First-principles data

* interstitial O in amorphous In-Ga-Zn oxide (In:Ga:Zn = 3:1:1), at a site where it rests at charge 0 as a peroxide ion, with O bonded to Zn at 1.97 Å, Ga at 2.04 Å, and O bonded to In at 2.09 Å, In at 2.19 Å: HISS (remark: a learned potential made the glass; not checked against measurements, and a related check on crystals missed; a single hole may be bound too weakly; one site in one model; includes a lasting rearrangement of the glass) trap depth Ec − Et (0/-) -0.02 eV, trap depth Ec − Et (-/2-) 1.71 eV, trap level Et − Ev (-/2-) 1.37 eV